First-principles data

Crystal  Symmetry  Functional  Energy of formation [eV/atom]
KZrSe2  P63/mmc  r2SCAN+rVV10  -1.58
TaIO2F4  C2, monoclinic  r2SCAN+D4  -2.41
CsNi2Se2  Cmmm  r2SCAN meta-GGA  -0.63
Zr2AuH2  I4/mmm, tetragonal  r2SCAN meta-GGA  -0.57
ThNi4Zn  P-6m2, hexagonal  DFT (PBEsol)  -0.40
Cs2Se  Fdd2, orthorhombic  r2SCAN+rVV10  -1.24
La3Th  P6_3/mmc, hexagonal  r2SCAN+rVV10  0.08
SrTa2V2O11  Cm, monoclinic  r2SCAN meta-GGA  -2.97
ThTc2Si2  I4/mmm, tetragonal  r2SCAN meta-GGA  -0.69
Cu2GaAlTe4  I-4, tetragonal  HSE06 hybrid DFT  -0.47
CaMn2Sb2  P-3m1, trigonal  r2SCAN meta-GGA  -0.64
Lu2IrHg  P4/mmm  r2SCAN meta-GGA  -0.79
MgGa2P4  I-42m  r2SCAN+rVV10  -0.23
Li3BaCd2P3  R3m, rhombohedral  r2SCAN meta-GGA  -0.77
Sr2ZnTeO6  C2/m, monoclinic  r2SCAN meta-GGA  -2.23
K2Au2SnS4  P-1, triclinic  r2SCAN+rVV10  -0.78